Calculated properties

Within rev-vdW-DF2, the reaction Rh(CH2CHCHCH2)(Cp)* → Rh(CH2CHCCH2)(Cp)* + H* on Rh(211) precovered with 7.9 O per nm² (slab cell with a surface area of 1.78 nm²) (remark: the surface itself rearranges; the layer rearranges into a higher form than its reference, and a lower one may exist) is found to have a length of the breaking C-H bond in the transition state of 1.43 Å, a ν‡ (magnitude of the imaginary frequency, fixed slab) of 800 cm-1, a q_Bader(ads) at the TS of 0.37 e and a zero-point vibrational energy correction to the forward reaction barrier of -0.15 eV.

the reaction CH3CH2CH2* → CH3CH2CH* + H* on Si/Ti-terminated Ti5Si3(0001) was studied in rev-vdW-DF2 (remark: the program warned about an electronic state; the barrier may be too low, as DFT didn't follow the whole path), where its length of the breaking C-H bond in the transition state equals 1.95 Å, its ν‡ (magnitude of the imaginary frequency, fixed slab) equals 565 cm-1 and its zero-point vibrational energy correction to the forward reaction barrier equals -0.18 eV.

the reaction CH3CH(CH3)CH3* → CH3CH(CH2)CH3* + H* on Al-terminated γ-TiAl(110) precovered with 4.4 Al(CH3) per nm² (slab cell with a surface area of 1.37 nm²) was studied in rev-vdW-DF2, where its length of the breaking C-H bond in the transition state equals 1.60 Å, its ν‡ (magnitude of the imaginary frequency, fixed slab) equals 1132 cm-1, its q_Bader(ads) at the TS equals -0.99 e and its zero-point vibrational energy correction to the forward reaction barrier equals -0.19 eV.

the reaction Mo(N(CH3)2)2* → Mo(CH3NCH2)(N(CH3)2)* + H* on Mo/Si-terminated tetragonal MoSi2(110) was studied in rev-vdW-DF2 (remark: the barrier may be too low, as DFT didn't follow the whole path), where its length of the breaking C-H bond in the transition state equals 1.63 Å, its ν‡ (magnitude of the imaginary frequency, fixed slab) equals 821 cm-1, its q_Bader(ads) at the TS equals -0.44 e and its zero-point vibrational energy correction to the forward reaction barrier equals -0.12 eV.

the reaction CH2CHCHO* + O* → CH2CHCO* + OH* on Ni(111) was studied in rev-vdW-DF2, where its length of the breaking C-H bond in the transition state equals 1.48 Å, its length of the forming H-O bond in the transition state equals 1.31 Å, its ν‡ (magnitude of the imaginary frequency, fixed slab) equals 1636 cm-1, its q_Bader(ads) at the TS equals -1.33 e and its zero-point vibrational energy correction to the forward reaction barrier equals -0.21 eV.

the reaction NiCp(NO)* → Ni(cyclo[CCHCHCHCH])(NO)* + H* on Si-terminated NiSi2(111) precovered with 7.8 Cl per nm² (slab cell with a surface area of 1.15 nm²) was studied in rev-vdW-DF2 (remark: the surface itself rearranges; the layer rearranges into a higher form than its reference, and a lower one may exist), where its length of the breaking C-H bond in the transition state equals 1.34 Å, its ν‡ (magnitude of the imaginary frequency, fixed slab) equals 753 cm-1, its q_Bader(ads) at the TS equals -0.26 e and its zero-point vibrational energy correction to the forward reaction barrier equals -0.16 eV.

Within rev-vdW-DF2, the reaction TiCpCl3* → Ti(cyclo[CCHCHCHCH])Cl3* + H* on Si-terminated C54-TiSi2(111) precovered with 3.7 N(CH3)2 per nm² (slab cell with a surface area of 1.36 nm²) (remark: the layer rearranges into a higher form than its reference, and a lower one may exist) is found to have a length of the breaking C-H bond in the transition state of 1.70 Å, a ν‡ (magnitude of the imaginary frequency, fixed slab) of 795 cm-1, a q_Bader(ads) at the TS of -1.08 e and a zero-point vibrational energy correction to the forward reaction barrier of -0.19 eV.

the reaction Ru(CH2CHCH2)2(cod)* → Ru(cyclo[CCH2CH2CHCHCH2CH2CH])(CH2CHCH2)2* + H* on Ru(0001) precovered with 10.1 H per nm² (1.59 nm² cell, cod: 1,5-cyclooctadiene) was studied in rev-vdW-DF2 (remark: the search may have missed a lower arrangement of the layer), where its length of the breaking C-H bond in the transition state equals 1.65 Å, its ν‡ (magnitude of the imaginary frequency, fixed slab) equals 876 cm-1, its q_Bader(ads) at the TS equals -0.26 e and its zero-point vibrational energy correction to the forward reaction barrier equals -0.25 eV.